Computed values

## AlIn3NSb3 (space group Amm2, #38), [010], [001] shear strain component = +4.5%
r²SCAN results
lowest optical phonon frequency at Γ (imaginary shown as negative): 37.08 1/cm

## RuSr2H6 (space group Fm-3m, #225)
GGA-PBEsol results
remark: without LO-TO splitting
highest phonon wavenumber at q = 0 (without LO–TO splitting): 1776 1/cm

## ScPOTeSe2 (space group P1)
GGA-PBEsol results
average volume per atom: 25.1 Å3/atom

## Cs6OPo2 (space group P-3m1)
AM05 results
calculated band-gap energy: 1.45 eV